formula; space group; system; method; r2SCAN molecular adsorption energy of H2O [eV]
Sn3Hf6C4(0001) surface; #187; -; r2SCAN; -0.08
Pt5Ni2Co2(301) surface; #123; -; r2SCAN; -0.60
Ti16Ge5N12(0001) surface; #187; -; r2SCAN; -0.11
PbTa2Ti4C4Sb3(0001) surface; #164; -; r2SCAN; -0.12
Sn10In12Mg2PTe23(103) surface; #44; -; r2SCAN; -0.86
WVO4(001) surface; #60; -; r2SCAN; -1.09
Ru3GeSi2; Pmma; (001) surface; r2SCAN; -0.24
AlZn3CuPt9Ni2(101) surface; #47; -; r2SCAN; -0.62